DFT results

Compound & Symmetry & Case & Functional & Remark & Defect formation enthalpy ΔH_f [eV] \\
\hline
In2Al2P3As & Amm2 & neutral Al vacancy defect (next to 2 As and 2 P), 32-atom cell, μ_i = μ_i(pure element) & GGA-PBE & - & 4.18 \\
Si2CGe & P3m1 & neutral C on the Si site (3-fold site), 36-atom cell, μ_i = μ_i(pure element) & SevenNet-0 (machine-learned potential) & doubtful: it relaxed to a cell whose proportions differ from the given one's by over 8% & 1.85 \\
SrMg2 & P63/mmc & neutral O interstitial, 36-atom cell, Mg-rich & GGA-PBE & doubtful: it includes the strain energy of another functional's geometry & -4.51 \\
tsumoite (BiTe) & - & neutral C interstitial defect, supercell size: 36 atoms, chemical potential limit: Bi-rich & revPBE+D3(BJ) & doubtful: it includes the strain energy of another functional's geometry & 4.56 \\
YIn2GaO6 & R3 & neutral Ga self-interstitial, 40-atom cell, μ_i = μ_i(pure element) & GGA-PBE & - & 3.58 \\
In2AlGaO6 & R3 & neutral In on the Ga site, 40-atom cell, μ_i = μ_i(pure element) & GGA-PBE & - & 0.68 \\
Al2InGa3Sb6 & Cm & neutral Sb-on-Ga antisite (site 2 of 2), 36-atom cell, from the pure elements & PBEsol+D3 & doubtful: it includes the strain energy of another functional's geometry & 1.59 \\
V2HfSi & Fm-3m & neutral vanadium vacancy defect, 32-atom cell, μ_i = μ_i(pure element) & GGA-PBEsol & doubtful & 0.71 \\